With SCAN, we obtain for K2NaCuF6 (Fm-3m) (remark: doubtful: it includes the strain energy of another functional's geometry) a ΔEf of -2.64 eV/atom.
Calculations on trigonal VTa₃CN₃ (#156) (same cell size and shape as VW₃CN₃) with HSE06 yield a theoretical VBM–CBM gap of 0.00 eV.